Computed values

We ran r²SCAN on hexagonal Mn₆TiGe₆ (P6/mmm) and found that its magnetic moment is 1.00 Bohr magnetons per atom.
We ran r2SCAN+U on trigonal IrFe₂Sr₃O₉ (P3̄m1) and found that its magnetic moment is 0.00 Bohr magnetons per atom.
When Cs3PCl7 (P4/mbm) is calculated with r2SCAN+rVV10, the magnetic moment is 0.00 Bohr magnetons per atom.
We ran r2SCAN+rVV10 on monoclinic PaIn₂BaBr₈ (P2/m) and found that its magnetic moment is 0.08 Bohr magnetons per atom.
We ran r2SCAN+U on cubic Fe₃ZnSr₄O₁₂ (Im3̄m) and found that its magnetic moment is 0.55 Bohr magnetons per atom.
We ran r2SCAN+rVV10 on monoclinic NpMnTlSe₃ (P2₁/m) and found that its magnetic moment is 0.00 Bohr magnetons per atom.
When orthorhombic Ca₆Ba₅ (Immm) is calculated with r²SCAN, the magnetic moment is 0.01 Bohr magnetons per atom.
When orthorhombic AmZnFrTe₃ (Cmcm) is calculated with r2SCAN+rVV10, the magnetic moment is 0.00 Bohr magnetons per atom.
When cubic CrKFr₂Cl₆ (Fm3̄m) is calculated with r2SCAN+U+rVV10, the magnetic moment is 0.00 Bohr magnetons per atom.
When orthorhombic CrK₂OF₅ (Cmcm) is calculated with r2SCAN+U, the magnetic moment is 0.00 Bohr magnetons per atom.
We ran r²SCAN on monoclinic Ga₃ZnBa₃ (C2/m) and found that its magnetic moment is 0.00 Bohr magnetons per atom.
We ran r²SCAN on hexagonal Ti₂Zr₃Sb₃ (P6₃/mcm) and found that its magnetic moment is 0.00 Bohr magnetons per atom.
We ran r²SCAN on tetragonal HfMgY₂ (P4/mmm) and found that its magnetic moment is 0.00 Bohr magnetons per atom.
When orthorhombic ZnCo₅La₁₂ (Immm) is calculated with r²SCAN, the magnetic moment is 0.00 Bohr magnetons per atom.
When monoclinic InPdLa₂O₆ (P2₁/c) is calculated with r²SCAN, the magnetic moment is 0.00 Bohr magnetons per atom.
When monoclinic MoTa₃S₈ (Cm) is calculated with r2SCAN+rVV10, the magnetic moment is 0.00 Bohr magnetons per atom.
We ran r²SCAN on monoclinic Cr₄In₂Cu₃Se₁₂ (C2/m) and found that its magnetic moment is 0.47 Bohr magnetons per atom.
We ran r²SCAN on monoclinic Al₂Pd₄Ti₃ (C2/m) and found that its magnetic moment is 0.00 Bohr magnetons per atom.
When trigonal InPdRbCl₆ (P312) is calculated with r2SCAN+rVV10, the magnetic moment is 0.00 Bohr magnetons per atom.
When monoclinic RuCoY₄ (C2/c) is calculated with r²SCAN, the magnetic moment is 0.02 Bohr magnetons per atom.
We ran r²SCAN on cubic AgSr₆Ba₂ (Fm3̄m) and found that its magnetic moment is 0.04 Bohr magnetons per atom.
When tetragonal BiMgY₂ (P4/mmm) is calculated with r2SCAN+rVV10, the magnetic moment is 0.00 Bohr magnetons per atom.
When orthorhombic PaCo₂O₄ (Imma) is calculated with r2SCAN+U, the magnetic moment is 0.71 Bohr magnetons per atom.
We ran r²SCAN on monoclinic CaCu₃O₁₃P₃ (P2₁/m) and found that its magnetic moment is 0.00 Bohr magnetons per atom.